Computed values

| compound | symmetry | system | method | atomic volume [A^3/atom] |
|---|---|---|---|---|
| Zn6WTeN8 | Pm | +1.2% uniaxial strain along [001] | SevenNet-l3i5 (machine-learned potential) | 12.9 |
| MgZn2O3 | I-4m2 | +1% biaxial strain in the (100) plane | PET-MAD-S 1.6 (machine-learned potential) | 11.9 |